amorphous 1:3:6 indium-gallium-zinc oxide, Ga atom (bonded to 4 O at 1.78 to 1.92 Å), pristine, quenched model 2 / r2SCAN with semicore states (remark: such values missed their lab check; a learned potential made the glass) / quadrupole coupling C_Q of ⁷¹Ga: -23.2 MHz
(2×1)-reconstructed Si(100) surface with each dimer atom capped by a single F, etch step (*Si)CF3 + HF(g) → *SiF + CHF3(g) (HF breaking the last C-Si back bond; once the site has reacted with 2 F2; C in place of the reacting Si atom), supercell cross-section 1.18 nm² / transition-state theory on rev-vdW-DF2//r2SCAN+rVV10 (remark: r2SCAN+rVV10 missed its lab check on barriers) / log10 of the rate of crossing the barrier in s⁻¹ (from the gas at 1 Torr, per free site, 25 °C): -20.6 / log10 of the rate of crossing the barrier in s⁻¹ (from the gas at 1 Torr, per free site, 250 °C): -10.3 / log10 of the rate of crossing the barrier in s⁻¹ (from the gas at 1 Torr, per free site, 600 °C): -4.8 / log10 of the rate constant of crossing the barrier in s⁻¹ (from the adsorbed state, 25 °C): -15.4 / log10 of the rate constant of crossing the barrier in s⁻¹ (from the adsorbed state, 250 °C): -3.3 / log10 of the rate constant of crossing the barrier in s⁻¹ (from the adsorbed state, 600 °C): 3.0
amorphous 5:1:6 indium-gallium-zinc oxide, O atom (bonded to 4 In; 2.53 Å from the defect) at interstitial H (charge -1; as H on metal; nearest metals In at 1.9 Å, In at 2.0 Å, In at 2.2 Å, Zn at 2.9 Å and In at 3.5 Å) / LAK on r2SCAN geometries (remark: such values missed their lab check; a learned potential made the glass; usually not the lowest form at this charge; includes a lasting rearrangement of the glass) / quadrupole coupling C_Q of ¹⁷O: 3.05 MHz
amorphous 2:1:2 indium-gallium-zinc oxide, Zn atom (with a share of the trapped electrons; neighbours O at 2.01, 2.14 and 2.16 Å; nearest metal In at 2.66 Å; 2.72 Å from the defect) at interstitial H (charge -1; as a hydroxyl; nearest metals Zn at 2.5 Å, In at 2.6 Å, Ga at 2.6 Å, Zn at 2.6 Å and Zn at 2.7 Å) / LAK on r2SCAN geometries (remark: such values missed their lab check; a learned potential made the glass; it may ionize in a larger cell; metals trap two of the electrons, and in HSE06 such forms are almost never as stable as charge +1) / quadrupole coupling C_Q of ⁶⁷Zn: -12.3 MHz / field-gradient asymmetry η: 0.54
gaseous SnCl2(OMe2), name: dichloro(dimethyl ether)tin / ωB97X-D3(BJ) / shortest Sn-Cl distance (center to ligand): 2.381 Å / longest Sn-Cl distance (center to ligand): 2.395 Å / Sn-O distance: 2.358 Å / Cl-Sn-Cl angle: 97 degrees / smallest Cl-Sn-O angle: 86 degrees / largest Cl-Sn-O angle: 90 degrees
stack of MoSe2, WSe2 and WSe2 (bottom to top) in AbA CaC BcB stacking, stacking written from the bottom layer up, anion sites capitalized, lattice mismatch fully accommodated by strain / rev-vdW-DF2 with spin-orbit coupling (remark: not checked against measurements) / share of the conduction band minimum on layer 2 from the bottom: 42 % / share of the conduction band minimum on layer 3 from the bottom: 27 %
the reaction SiCl(CH3)3* → Si(CH3)3* + Cl* on Cu(111) / harmonic transition-state theory on r2SCAN+rVV10//rev-vdW-DF2 (remark: the same calculation in rev-vdW-DF2 missed its lab check on barriers) / log10 of the forward rate constant in s⁻¹ (200 °C): 1.8 / log10 of the forward rate constant in s⁻¹ (300 °C): 3.6 / log10 of the forward rate constant in s⁻¹ (400 °C): 4.9 / log10 of the backward rate constant in s⁻¹ (300 °C, per site at unit coverages): 0.2 / log10 of the reaction probability per collision from the gas (300 °C): -7.2
metathesis reaction Si(CH3)4 + BH3 → SiH(CH3)3 + BH2CH3 in the gas phase / ωB97M-V//ωB97X-D3(BJ) (remark: not checked against measurements) / activation enthalpy at 298 K (from separated reactants, singlet path): 49.5 kJ/mol
bilayer of a-HfO2 on top of a-InGa3Zn2O8, Ga atom (bonded to 5 O at 1.82 to 2.03 Å; 4.1 Å from the defect's centre; 2.2 Å into the amorphous InGa3Zn2O8 from the interface) at C on O's site with added H (charge +4; spin moment 1 μB; 1.0 Å into the amorphous InGa3Zn2O8 from the interface) in a stack / r2SCAN ΔSCF on HSE06 geometries (remark: atoms' shifts narrowly missed their lab check; one small model of the interface; the mean of any spin-split line; includes a wider rearrangement of the stack; atoms move off their sites; a lower structure may be missing) / core-level Ga 2p binding-energy shift (relative to the same atom without the defect): 0.49 eV
monoclinic (P21/c) ZrO2 with Lu on 3.12% of the cation sites and Nb on 3.12% of the cation sites, stress-free, one quasi-random Zr30LuNbO64 cell / PBEsol / mean static permittivity (at fixed strain): 20.9 / lowest principal static permittivity (at fixed strain): 17.0 / middle principal static permittivity (at fixed strain): 21.9 / highest principal static permittivity (at fixed strain): 23.9
bare W(110), ordered monolayer of the thiol C11H24S (R-SH → RS* + ½ H2, R = undecyl), 4.04 molecules per nm², 2 per cell / optB88-vdW on rev-vdW-DF2 geometries (remark: not checked against measurements) / reaction energy per molecule (from the uncoated surface and the gas, negative if favourable): -3.46 eV
InP (F-43m) with Ge on 6.25% of the P sites (1.2×10²¹ cm⁻³), periodic array of neutral dopants, at the undoped r2SCAN+rVV10 lattice, no spin-orbit coupling / HSE06 on r2SCAN geometries (remark: this method missed its lab check) / theoretical change in the band gap on doping (between the host-like band edges): -0.170 eV
an isolated pair of neutral Na and Lu atoms, lowest electronic state found, positive if the Lu end is positive / scalar-relativistic r2SCAN / dipole moment (0.6 Å apart): 0.90 D / dipole moment (0.7 Å apart): -0.71 D / dipole moment (0.8 Å apart): -0.43 D / dipole moment (0.9 Å apart): -0.54 D / dipole moment (1 Å apart): -0.39 D / dipole moment (1.1 Å apart): -0.25 D
gas-phase reaction Si(allyl)F3 → SiF3 + allyl / r2SCAN-D4//PBE0-D3(BJ) (remark: not checked against measurements) / bond dissociation enthalpy at 298 K: 314.2 kJ/mol
ionizing electron–Ge(GeH3)Cl3 collision producing GeCl3 + GeH3⁺ + 2e in the gas phase / ωB97M-V//ωB97X-D3(BJ) (remark: not checked against measurements) / thermochemical threshold energy at 0 K: 10.72 eV
baddeleyite-type hafnium oxide, Sr incorporated on the Hf sublattice next to interstitial H, spin-polarized, total moment 1 μB at charge state +2 and 0 μB at charge state +1, not the lowest-energy structure but a metastable one at charge state +1 / HISS (remark: from an extrapolated curve; such values missed their lab check) / relaxation energy (charge +2, from the geometry of charge +1): 1.37 eV / Huang Rhys factor (charge +2, from the geometry of charge +1): 44
the gas-phase dissociative electron attachment e⁻ + RhCp(CO)(NCMe) → RhCp(NCMe)⁻ + CO, NCMe: acetonitrile / r2SCAN-D4//ωB97X-D3(BJ) (remark: not checked against measurements) / thermochemical threshold energy at 0 K: 1.74 eV
hydrolysis of Si(OH)3–NHCH3 (a cluster mimicking SiCN) at the Si–N bond promoted by H3PO4(aq), 3 added explicit waters, c(etchant) = 1 mol/L, along the associative path / PBE0-D3(BJ)/SMD//B3LYP-D4 (remark: this method missed its lab check) / Gibbs energy of the reactant complex relative to the separated reactants (25 °C): -23.4 kJ/mol / Gibbs energy of the first transition state relative to the separated reactants (Si-O forms, 25 °C): -0.2 kJ/mol / Gibbs energy of the first intermediate relative to the separated reactants (adduct, 25 °C): -16.6 kJ/mol / Gibbs energy of the second intermediate relative to the separated reactants (adduct, 25 °C): -20.5 kJ/mol / Gibbs energy of the third transition state relative to the separated reactants (Si-N breaks, 25 °C): 0.8 kJ/mol / Gibbs energy of the product complex relative to the separated reactants (25 °C): -89.0 kJ/mol
AlHMe2 adsorbed on Ir(111), with a quarter layer of O in fcc hollows (2×2), coverage 0.98 per nm², reacted: split into AlCH3 (on Ir and O), H (on Ir) and CH3 (on O), 1 Al-H and 1 Al-C bonds opened / rev-vdW-DF2 (remark: not checked against measurements; counts from the monomer, though the vapour can be largely dimers) / reactive adsorption energy from the gas (negative if exothermic): -4.12 eV
amorphous carbon-doped silicon oxide (SiCOH) with a methyl/Si molar ratio of one third (represented by Si30C10O55H30), reaction Si-CH3 + HF → Si-F + CH4 of one molecule with one Si-CH3 bond, one representative bond, no molecule present yet, d(Si–C) = 1.83 Å, attacked Si bound to 3 O + 1 C, leaving C to 3 H + 1 Si, angles to the bond at C = 110°, 110°, 112° / r2SCAN+rVV10 (remark: the glass is a bond-switching model) / Bader charge of the attacked Si: 3.17 e / Bader charge of the leaving C: -0.77 e
RhAl [Pm-3m], free-standing 1.16 nm diameter [100] nanowire, 24 atoms per repeat, as Al12Rh12 / RPBE on rescaled r2SCAN geometries / density of states at the Fermi level: 0.432 states/(eV atom)
gaseous WO2Me⁻, singlet, anion of: methyldioxotungsten / ωB97X-D3(BJ) / zero-point energy: 1.072 eV / lowest harmonic wavenumber: 98 cm-1 / highest harmonic wavenumber: 3146 cm-1
a (001) superlattice of rutile TiO2 and GeO2, 3 and 1 cation planes in turn, stress-free, space group Amm2, the ideal rutile cell's axes a ≤ b, single domain at 0 K and fixed strain / PBEsol (remark: the same calculation in r2SCAN+rVV10 missed its lab check; the cell is polar, so this may be a frozen ferroelectric's response; undoped rutile TiO2 comes out much too soft) / lowest principal static permittivity: 52.6 / middle principal static permittivity: 55.9 / highest principal static permittivity: 135
interstitial H near the interface of SiO2 on the polar faces of 4H-SiC, 1.5 Å into the amorphous SiO2 from interface 2, the C face, (000-1), of 4H-SiC against SiO2, bonded to 2 O at charge +1, bonded to 1 O at charge -1 / r2SCAN (remark: one site in one model; shallow levels aren't counted; includes a wider rearrangement of the stack; the H stays a proton, with its electrons on the stack's own atoms; its depth differs with its charge) / stable charge with the Fermi level at the VBM of 4H-SiC: 1 e / stable charge with the Fermi level at the CBM of 4H-SiC: -1 e